1. CsGeTe2 (space group P2_1/c, #14), temperature: 300: Boltzmann equation in r2SCAN+rVV10 direction-averaged lattice thermal conductivity κ_L at 300 K from dispersion-corrected r2SCAN 0.67 W/(m·K), κ_lat along the lowest-conductivity axis (T = 300 K, BTE, r²SCAN) 0.47 W/(m·K), r2SCAN Boltzmann-transport lattice thermal conductivity anisotropy (highest/lowest direction) at 300 K 2.00, average phonon linewidth-to-frequency ratio at 300 K from the Boltzmann transport equation with r2SCAN 2.27 %, fractional contribution of intermode tunnelling to κ_ph at T = 300 K from the phonon Boltzmann equation in r2SCAN 12.21 %
2. TlCu3In6SiTe13 (110) surface (space group P1, #1): r2SCAN+rVV10 (remark: may be polar) E_surf 0.40 J/m²
3. Cu6Cr3RhMo4O24 (space group C2/c, #15): r2SCAN net magnetization 0.08 μ_B/atom
4. MgHf3N4 (space group Pm-3m, #221), wavelength: 633, thickness: 10: r2SCAN difference in reflectivity between polarization directions at a wavelength of 633 nm 0 points
5. LuYO3 (space group P6_3/mmc, #194): r2SCAN rigidity modulus 67 GPa, Young's modulus (Y) 176 GPa
6. Re6OsIr (space group Pmm2): r2SCAN ΔE_f -0.14 eV per atom
7. Li2PbTeO6 (space group R3): r2SCAN clamped-ion permittivity ε_∞ computed with the r2SCAN functional 4.76
8. Re4Al3 (space group I4/mmm, #139): r2SCAN ΔE_f -0.11 eV per atom